Simulation summary

compound, symmetry, case, method, remark, ∫(ρ↑ − ρ↓) dV over the atom's Voronoi cell [electrons]
HfO2, Pca2_1, "pair made of a C atom occupying an O lattice site and a Ti atom occupying a Hf lattice site, charge +1, spin 1/2, on the O site with 3 Hf at a mean 2.10 Å, about C1 symmetry, nucleus: Hf with 7 O at 2.04 to 2.42 Å, 3.23 Å from the atom with the most spin", r²SCAN on HSE06 geometries, this charge is never the stable one; the electron may be partly the host's own, 0.007